formula; space group; case; theory; result
Li4MgP2; R-3m, rhombohedral; -; HSE06; net spin moment 0.00 μB/atom
La2AsO4(N3); P-1, triclinic; -; r2SCAN+rVV10; "mass density 4.51 g/cm3; decomposition energy (negative if stable) 106 meV atom⁻¹"
CsCuHfS3; Cmcm, orthorhombic; -; r2SCAN; cell volume per atom 23.8 Å³ per atom
Cs2GaF5; P4/mmm, tetragonal; -; r2SCAN; static ε_r 5.8
CaLaIn2; I4/mmm; -; r2SCAN; cell volume per atom 29.6 Å³ per atom
YbMgCu4; F-43m; -; r2SCAN; formation enthalpy -0.20 eV/atom
SrGaCl3; R3c; wavelength: 1550; crystal optics for second-harmonic generation (r2SCAN+rVV10's bands, shifted to HSE06's gap); "walk-off angle along the optimal phase-matching direction at 1550 nm 0.5 degrees; optical birefringence at 1550 nm 0.022; short-wavelength phase-matching limit of the SHG output 722 nm"
Cs3Ge3BrCl8; Cm; -; HSE06; computed energy band gap 2.25 eV